First-principles data

Within r2SCAN, Li2AgSbS4 (space group I-4) is found to have an electron DOS effective mass of 0.53 m_e, a conduction band effective density of states Nc at room temperature of 9.6e+18 cm⁻³, a gap to the next-higher conduction band of 1.42 eV, a valence-band hole effective mass of 1.7 m_e, a density-of-states mass md* for holes of 5.2 m_e and a VB effective density of states at room temperature of 3e+20 cm⁻³.

ZnAu2Ba4 (space group Cm, no. 8) was studied in r2SCAN, where its μ_0M_s equals 0.006 T and its degree of spin polarisation at the Fermi energy equals -1 %.

Rh5Sr6O15 (space group R32, no. 155) was studied in HSE06, where its calculated Eg^dir equals 1.54 eV.

Within r2SCAN, Ni12Mn3Zr (space group P4/mmm, no. 123) is found to have an electric field gradient Vzz at Zr of -0.09 ×10²¹ V/m², a Zr quadrupolar asymmetry parameter ηQ of 0.00, an absolute value of the nuclear quadrupole coupling constant of zirconium of 0.386 MHz and a highest nuclear quadrupole resonance frequency of zirconium of 0.116 MHz.

PtCa2N2 (space group I4/mmm, no. 139) was studied in r2SCAN, where its avg. spin mag. moment per Pt (own + induced) equals 1.49 μ_B.

Within r2SCAN, Sr2Rh3IrGa4 (space group P-4m2) is found to have a 4p-projected electron count per Ga site in the occupied bands of 2.1 and a normalized first moment of the occupied Ga 4p projected density of states about EF of -2.93 eV.

C16H10BrF3N2O (space group P-1, no. 2) was studied in r²SCAN+rVV10 shifted to the HSE06 gap, where its refractive index for 589 nm light polarised at an angle of 17° to the a-axis equals 1.60, its refractive index n at 42° from [010] (λ = 589 nm) equals 1.73 and its refractive index n at 51° from [010] (λ = 589 nm) equals 1.88.

Within r2SCAN, SnLaSbO6 (space group P312, no. 149) is found to have an electron effective mass in the ab plane of 0.44 m_e and an electron effective mass along [001] of 0.56 m_e.

Within r2SCAN, ZnZrHf2 (space group P4mm, no. 99) is found to have a (ρλ)_max (worst transport axis) of 22.6 ×10⁻¹⁶ Ω m².

Within r²SCAN + spin-orbit coupling, PNH2F2 (space group P2_1/c, no. 14) is found to have a SOC-induced valence-band spin splitting of 0.00 meV, a valence-band spin-splitting coefficient α of 0.00 eV Å, a SOC-induced conduction-band spin splitting of 0.00 meV and a conduction band spin splitting parameter αc of 0.00 eV Å.

Within r2SCAN, Ga5ZnIr6 (space group Immm, no. 71) is found to have a N(EF) of 0.15 per eV per atom.

Ag3IF3 (space group C2/m) was studied in r2SCAN, where its unscreened Drude plasma energy equals 2.11 eV, its smallest principal Drude plasma energy ħω_p equals 0.29 eV, its lowest plasmon energy ħω_pl equals 2.27 eV, its above-plasmon transparency window width equals 1.10 eV, its αs (opaque sample) equals 70 % and its luminous transmittance T_lum for a 10 nm thin film equals 84 %.

Within r2SCAN, InNi2Zr2 (space group P4/mbm, no. 127) (remark: metallic, and in good metals electrons carry most of the heat) is found to have a K/μ of 2.18, a longitudinal elastic wave velocity (vl) of 5.28 km s⁻¹, a shear sound velocity of 2.82 km s⁻¹, an average sound velocity of 3.15 km s⁻¹, a Debye temperature θD of 364 K and a lower limit of lattice thermal conductivity of 0.91 W m-1 K-1.

Within r²SCAN+rVV10, U2PaCs3Te6 (space group C2/m, no. 12) is found to have an atomic volume of 40.0 Å³/atom.

Within r2SCAN, Zr2TiIn2 (space group C2/m) is found to have a (ρλ)_max (worst transport axis) of 42.3 ×10⁻¹⁶ Ω m².

Within r²SCAN+U, TiRb3F6 (space group P-1, no. 2) is found to have a distance to the convex hull of 0.0 meV per atom and a theoretical density of 3.69 g/cm³.

BiPdNb (space group I4/mmm, no. 139) was studied in r2SCAN, where its spectral position of the reflectivity minimum equals 420 nm and its reflectance R(λ_dip) equals 47 %.

Within r²SCAN+rVV10 shifted to the HSE06 gap, Ge3Sb2O9 (space group P6_3/m, no. 176) is found to have a static index of refraction (electronic only) of 1.86, an ε_inf of 3.47, a n(589 nm) of 1.90, a static electronic birefringence of 0.050, an optical anisotropy Δn (589 nm) of 0.056 and a Vd of 33.

Ba5As2OSe (space group Cmc2_1, no. 36) was studied in r²SCAN+rVV10, where its electron DOS effective mass equals 0.43 m_e, its conduction band effective density of states Nc at room temperature equals 7.2e+18 cm⁻³, its gap to the next-higher conduction band equals 0.59 eV, its valence-band hole effective mass equals 0.47 m_e, its density-of-states mass md* for holes equals 0.63 m_e and its VB effective density of states at room temperature equals 1.2e+19 cm⁻³.

Within r2SCAN, Al5Pd4Ru (space group P4/mmm, no. 123) is found to have a modulus of elasticity in shear of 80.0 GPa, a modulus of elasticity of 209 GPa, a Poisson ratio (ν) of 0.31, a theoretical density of 7.85 g/cm³, a bulk modulus of 180 GPa and a universal anisotropic index of 0.32.

Within r2SCAN, Pr2H2SeS (space group P-3m1, no. 164) is found to have an average electron effective mass of 0.39 m_e.

Within r2SCAN, In2Pt2Rh4B (space group I4/mmm, no. 139) is found to have an atomic volume of 14.6 Å³/atom.

InPbKF6 (space group Imma, no. 74) was studied in r²SCAN + spin-orbit coupling, where its SOC-induced valence-band spin splitting equals 0.00 meV, its valence-band spin-splitting coefficient α equals 0.00 eV Å, its SOC-induced conduction-band spin splitting equals 0.00 meV and its conduction band spin splitting parameter αc equals 0.00 eV Å.

AuLa3S6 (space group P-1, no. 2) was studied in r²SCAN+rVV10, where its incompressibility equals 60 GPa.